DFT results

CaFe2(P2O7)2 in P-1 by r2SCAN+U -> 3d-projected electron count per Fe site in the occupied bands 5.6, centre of gravity of the occupied Fe 3d states with respect to the top of the valence band -5.65 eV, 3p-projected electron count per P site in the occupied bands 1.1, centre of gravity of the occupied P 3p states with respect to the top of the valence band -5.35 eV, 2p-projected electron count per O site in the occupied bands 5.1, centre of gravity of the occupied O 2p states with respect to the top of the valence band -2.93 eV
monoclinic F9Li2Rb3V in C2/m, No. 12 by r2SCAN+U -> magnetization M 0.07 μB/atom
rhombohedral Ge3PSc8Te4 in R-3m, No. 166 by DFT (r2SCAN) -> reflectance (λ = 450 nm) 39 %, reflectance (λ = 550 nm) 38 %, reflectance (λ = 633 nm) 44 %, reflectance (λ = 650 nm) 45 %
tetragonal As2LaPt2 in P4/nmm, No. 129 by DFT (r2SCAN) -> density of states at the Fermi level 0.26 per eV per atom